Simulation summary

Within rev-vdW-DF2, MoO2I2* + Al* -> MoO2I* + AlI* on Mo (110) (remark: this method missed its lab check) is found to have a ΔE‡ from the separately adsorbed reactants of 0.72 eV.

the reaction Ru(acac)3* + O* → Ru(acac)2* + CH3C(O)2CHC(CH3)O* on Ru(0001) precovered with 5.0 O per nm² (1.59 nm² cell, acac: acetylacetonate) was studied in optB88-vdW//rev-vdW-DF2 (remark: the same calculation in rev-vdW-DF2 missed its lab check on clean surfaces' barriers; the barrier may be far too high, as the path may not begin at the reactant's lowest pose; the barrier may be too low, as DFT didn't follow the whole path; DFT didn't follow the whole path), where its ΔE‡ from the separately adsorbed reactants equals 1.59 eV.